DFT results

When RuO4 adsorbed on Si(100)-(2×1) with H-Si-Si-H surface dimers (one H per dimer atom) (cell footprint 1.18 nm²) is calculated with r2SCAN+rVV10 (remark: a lower, reacted state exists; an electron probably moves on adsorption), the d(O_ads–Si_surf), shortest is 2.93 angstrom.